First-principles data

DFT-r2SCAN gives hexagonal LaRu3SiGe (No. 194) (remark: doubtful: it includes the strain energy of another functional's geometry) a mixing enthalpy with respect to P6/mmm LaRu3Ge2 and P6/mmm LaRu3Si2 of 8.637 meV per atom.
optB88-vdW gives hexagonal La2Ru6Si3Ge (No. 187) (remark: doubtful: it includes the strain energy of another functional's geometry) a mixing enthalpy with respect to P6/mmm LaRu3Ge2 and P6/mmm LaRu3Si2 of 1.237 meV per atom.